Computed values

Dy-doped monoclinic HfO2 (P21/c) with Dy on 6.25% of cation sites and charge-compensating vacancies on 1.56% of O sites, zero stress, one Hf30Dy2O63 special quasirandom structure (SQS)
functional: HSE06 on r2SCAN+rVV10 geometries
remark: not checked against measurements; 4f levels left out
ΔE_HOMO relative to the polar Pca2_1 phase, aligned at the anions: 0.05 eV
lowest unoccupied level relative to that of the polar Pca21 phase, aligned at the anions: 0.52 eV

adsorbate-free (111) surface of CoSi2 with Si/Co/Si as its top three atomic layers, surface Si atom (bonded to 3 Co and 3 Si, and to O of the adsorbate; 0.1 Å below the adsorbate-free surface's top heavy atom) beside intact adsorbed SiMe3(OH), adsorbate coverage of 0.91 per nm²
functional: r2SCAN+rVV10
length of the shortest silicon–cobalt bond: 2.26 angstrom
maximum Si–Co bond length: 2.29 angstrom
shortest Si-Si bond distance: 2.56 angstrom
longest Si-Si bond distance: 2.60 angstrom
distance from surface Si to the bonded O atom of the adsorbate: 1.87 angstrom

substitutional Br at the Nb site 4.1 Å below the Si-terminated NbSi2(10-12) surface, relaxed Br position: off-site
functional: r2SCAN+rVV10 on rescaled rev-vdW-DF2 geometries
remark: the same calculation in rev-vdW-DF2 missed its lab check on pure metals; a host atom moved far off its site
substitution energy ΔE_sub (Br source: HBr gas minus 0.5 H2, Nb sink: solid Nb): 6.21 eV

copper (Fm-3m, no. 225), neutral vacancy (v(Cu))
functional: DFT-r2SCAN
remark: not checked against measurements
defect formation enthalpy ΔHf: 1.16 eV
observed: Cu (Fm-3m): vacancy formation energy 1.31 eV (monovacancy formation enthalpy, two-state trapping model fit, positron annihilation Doppler broadening)

the gas-phase reaction Ru(CH2CHCHCH2)(CO)3 → Ru(CO)3 + CH2CHCHCH2
functional: a collision-limit estimate on CCSD(T)//PBE0-D3(BJ) with Lindemann falloff
remark: not checked against measurements
lg(k_upper / s⁻¹) at 300 °C, 100 Pa of N2: -5.1

gas-phase ion-pair formation e⁻ + AlMe3(PMe3) → AlMe3⁻ + PMe3⁺ + e⁻
functional: B2GP-PLYP-D3(BJ)//ωB97X-D3(BJ)
remark: not checked against measurements
thermodynamic energy threshold E_thr at 0 K: 8.76 eV

gas-phase reaction SeH → Se + H
functional: PBE0-D3(BJ)
bond strength as the dissociation enthalpy at T = 298 K: 310.5 kJ/mol
molar reaction entropy Δ_rS_m at 298 K and 1 bar: 87 J/(mol K)

amorphous InGaZnO_x (In/Ga/Zn molar ratio 2/3/1), Ga atom (bonded to 4 O; 3.63 Å from the defect) at an O vacancy holding one H (charge -1; as H on metal; the missing O was bonded to 1 In and 2 Ga; nearest metals Ga at 1.6 Å, Ga at 2.2 Å, In at 2.5 Å, Ga at 2.7 Å and Ga at 3.5 Å)
functional: HSE06 on r2SCAN geometries
remark: such values missed their lab check; a learned potential made the glass; it may ionize in a larger cell; metals trap two of the electrons, and in HSE06 such forms are almost never as stable as charge +1
⁷¹Ga quadrupole coupling C_Q (eQV_zz/h): 23.2 MHz

L10 TiGa (P4/mmm, no. 123), J ∥ [010] on (101), single crystal, Fuchs-Sondheimer-type diffuse surfaces with p = 0
functional: r2SCAN + a Boltzmann size-effect model
remark: not checked against measurements; its bulk resistivity comes from a calculation that missed its lab check
line resistivity at 295 K (5 nm CD, aspect ratio 1): 21.4 uOhm cm
line resistivity at 295 K (10 nm CD, aspect ratio 1): 16.7 uOhm cm
line resistivity at 295 K (20 nm CD, aspect ratio 1): 14.3 uOhm cm

bare, unpassivated amorphous InGaZnO4, Cl atom (bonded to In) of intact adsorbed InCl3, adsorbate coverage of 0.86 per nm²
functional: PBEsol ΔSCF on r2SCAN+rVV10 geometries
remark: its lab check passed, but had no case like this; one small patch, and a learned potential made the glass
Cl 2p3/2 XPS binding energy referred to the vacuum level of the surface before adsorption and calibrated to a single measured peak: 204.15 eV

tetragonal calcium disilicide, cell and coordinates from the r²SCAN meta-GGA
functional: DFT-r2SCAN
resistivity–mean free path product for transport along a, constant-λ approximation: 18.5 ×10⁻¹⁶ Ω m²
c-axis ρ₀λ figure of merit in the constant-mean-free-path approximation: 32.0 ×10⁻¹⁶ Ω m²
product of bulk resistivity and electron mean free path ρ0λ (constant λ, conductivity averaged over directions): 21.5 ×10⁻¹⁶ Ω m²

cubic Laves phase Al2La (Fd-3m)
functional: RPBE
remark: not checked against measurements
squared free-carrier (Drude) plasma energy: 13.0 eV²

the gas-phase reaction GeH2(OH2) → GeH2 + H2O
functional: a collision-limit estimate on r2SCAN-D4//PBE0-D3(BJ)
remark: not checked against measurements
common logarithm of an upper bound on the high-pressure-limit rate constant in s⁻¹ at 200 °C: 9.3
common logarithm of an upper bound on the high-pressure-limit rate constant in s⁻¹ at 300 °C: 10.4
common logarithm of an upper bound on the high-pressure-limit rate constant in s⁻¹ at 400 °C: 11.2

gaseous antimony tribromide (SbBr3), Sb atom (bonded to 3 Br), free molecule
functional: HSE06 ΔSCF on r2SCAN+rVV10 geometries
remark: its lab check passed, but lacked some of these elements; its calibration, in a metal, may not carry over
EB(Sb 3d5/2) (E_vac = 0, calibrated to one experimental line): 537.33 eV

amorphous In-Ga-O with In:Ga = 3:1, O atom (bonded to 2 In and 1 Ga; 3.85 Å from the defect) at interstitial H (charge +1; as a hydroxyl; nearest metals In at 2.5 Å, In at 2.6 Å, In at 2.8 Å, In at 2.9 Å and In at 2.9 Å)
functional: HSE06 on r2SCAN geometries
remark: such values missed their lab check; a learned potential made the glass
nuclear quadrupole coupling constant C_Q of ¹⁷O: 5.88 MHz

Si-Si bond-breaking attack of HF2⁻(aq) on the Si(OH)3-SiH2OH cluster model of silicon, 3 additional explicit water molecules, 1 M etchant, associative mechanism
functional: ωB97M-V/SMD//B3LYP-D4
remark: this method missed its lab check
electronic energy of the reactant complex relative to the isolated reactants: -68.9 kJ/mol
TS1 electronic energy relative to infinitely separated reactants (Si-F bond forming, H transferring): -41.1 kJ/mol
electronic energy of INT1 (adduct) relative to the isolated reactants: -51.9 kJ/mol
relative electronic energy of TS2 (Si–Si scission, separated reactants = 0): -16.3 kJ/mol
electronic energy of IM2 (bond cleaved, new group attached to the centre) with respect to the isolated reactants: -44.7 kJ/mol
TS3 electronic energy relative to the sum of the isolated reactant energies (2-fold H transfer): -26.6 kJ/mol